Computed values

| crystal | system | functional | remark | surface segregation energy of a substitutional solute from bulk Al3Sc onto the Al3Sc fracture surface (< 0 when bound) [eV] |
|---|---|---|---|---|
| Mn substituting for Al at the coincidence interface of Al3Sc(111) with Si-terminated 3C-SiC(111) | one solute atom per 1.16 nm², matched at 4:13 surface cells, rotated by 13.9°, SiC strained by 4.1% and 4.1% | r2SCAN | not checked against measurements; an idealized interface, with no sites tried inside the SiC; the conductor would break within itself first | 0.26 |